DFT results

Th4Sb3N4 [Amm2]; DFT-r2SCAN; bare intraband plasma frequency ħω_p: 2.94 eV; smallest eigenvalue of the unscreened plasma frequency tensor: 0.45 eV; energy of the lowest plasmon mode: 1.28 eV; width of the transparent window on the high-energy side of the plasmon: 0.19 eV; α_s (opaque sample): 60 %; visible transmittance T_vis at a film thickness of 10 nm: 44 %
CaNiBi2 [P4/nmm]; r2SCAN+rVV10; bare intraband plasma frequency ħω_p: 5.32 eV; smallest eigenvalue of the unscreened plasma frequency tensor: 1.93 eV; energy of the lowest plasmon mode: 14.02 eV; plasmonic FOM (−Re ε/Im ε) at 633 nm: 0.91; α_s (opaque sample): 34 %; visible transmittance T_vis at a film thickness of 10 nm: 45 %
LaZnIn5 [P4/mmm]; DFT-r2SCAN; bare intraband plasma frequency ħω_p: 5.75 eV; smallest eigenvalue of the unscreened plasma frequency tensor: 5.59 eV; energy of the lowest plasmon mode: 11.60 eV; plasmonic FOM (−Re ε/Im ε) at 633 nm: 0.83; α_s (opaque sample): 24 %; visible transmittance T_vis at a film thickness of 10 nm: 23 %
HfZrRhZn [P4mm]; DFT-r2SCAN; bare intraband plasma frequency ħω_p: 4.10 eV; smallest eigenvalue of the unscreened plasma frequency tensor: 3.62 eV; energy of the lowest plasmon mode: 15.67 eV; plasmonic FOM (−Re ε/Im ε) at 633 nm: 0.03; α_s (opaque sample): 42 %; visible transmittance T_vis at a film thickness of 10 nm: 24 %
SrMg4Sn2 [P42/mnm]; DFT-r2SCAN; bare intraband plasma frequency ħω_p: 2.88 eV; smallest eigenvalue of the unscreened plasma frequency tensor: 2.57 eV; energy of the lowest plasmon mode: 11.75 eV; α_s (opaque sample): 42 %; visible transmittance T_vis at a film thickness of 10 nm: 16 %; bandwidth of hyperbolic dispersion: 0.00 eV
TbAuIn [P-62m]; DFT-r2SCAN; bare intraband plasma frequency ħω_p: 3.34 eV; smallest eigenvalue of the unscreened plasma frequency tensor: 1.69 eV; energy of the lowest plasmon mode: 12.54 eV; α_s (opaque sample): 42 %; visible transmittance T_vis at a film thickness of 10 nm: 23 %; bandwidth of hyperbolic dispersion: 0.32 eV
CaScIn2 [P4/mmm]; DFT-r2SCAN; bare intraband plasma frequency ħω_p: 4.25 eV; smallest eigenvalue of the unscreened plasma frequency tensor: 3.07 eV; energy of the lowest plasmon mode: 11.98 eV; α_s (opaque sample): 43 %; visible transmittance T_vis at a film thickness of 10 nm: 22 %; bandwidth of hyperbolic dispersion: 0.00 eV
LaRhGa2Si [Imm2]; DFT-r2SCAN; bare intraband plasma frequency ħω_p: 3.82 eV; smallest eigenvalue of the unscreened plasma frequency tensor: 3.66 eV; energy of the lowest plasmon mode: 14.70 eV; α_s (opaque sample): 45 %; visible transmittance T_vis at a film thickness of 10 nm: 21 %; bandwidth of hyperbolic dispersion: 0.00 eV